First-principles data

compound & symmetry & case & functional & remark & result \\
\hline
tetragonal NaLiSrGeO$_4$ & I$\bar{4}$, No. 82 & - & HSE06 & - & magnetization M 0.0 μB/atom \\
tetragonal CsLaRu$_4$As$_4$ & P4/mmm, No. 123 & - & r2SCAN & - & mass density 7.37 g/cm^3; energy above the convex hull of competing phases -7 meV per atom; crystal binding energy relative to isolated atoms 4.82 eV atom⁻¹; DOS at E$_F$ 0.38 per eV per atom \\
(100)-oriented orthorhombic Rh$_3$In$_5$GaTe surface & Fmm2, No. 42 & - & r2SCAN & on (100), C next to Rh, O to In and Rh & r2SCAN dissociative adsorption energy of CO$_2$ (adjacent fragments) 0.16 eV \\
ScHf8TiN12 & C2/m & (011) surface & LDA & - & surface energy γ 2.0 J/m² \\
monoclinic NiCrP$_2$S$_6$ & P2$_1$, No. 4 & - & r2SCAN+rVV10 & the magnetic order is undecided & magnetization M 0.2 μB/atom \\
orthorhombic BaPb$_2$F$_6$ & Immm, No. 71 & element: F, temperature: 800, vacancies: 0 & PET-MAD corrected by r2SCAN+U, by classical dynamics & - & log10 tracer self-diffusion coefficient of fluorine at 800 K with no defects introduced (DFT-corrected force-field MD, value or upper bound) -5.21 cm²/s; base-10 logarithm of the partial ionic conductivity of fluorine at 800 K with no defects introduced (value or upper bound) -0.20 log₁₀ of S/cm \\
(100)-oriented tetragonal Hf$_5$Ru$_8$In$_5$ surface & I4/m, No. 87 & - & r2SCAN & - & surface energy γ 1.7 J/m² \\
trigonal Ti$_2$Pt$_2$N & P$\bar{3}$m1, No. 164 & - & r2SCAN & - & mass density 12.61 g/cm^3; crystal binding energy relative to isolated atoms 6.32 eV atom⁻¹; DOS at E$_F$ 0.567 per eV per atom \\
tetragonal Sr$_3$Nb$_2$O$_7$ & I4/mmm, No. 139 & - & r2SCAN+rVV10 & - & magnetization M 0.0 μB/atom \\
tetragonal LiBa$_3$TeF$_5$ & P4/nmm, No. 129 & - & r2SCAN & - & V/N 22 Å³/atom \\
HfZrFe4Si2 & P4/mmm & - & PBEsol & - & V/N 12 Å³/atom \\
monoclinic WMo$_2$Te$_6$ & P2$_1$/m, No. 11 & - & r2SCAN+rVV10 & - & magnetization M 0.0 μB/atom \\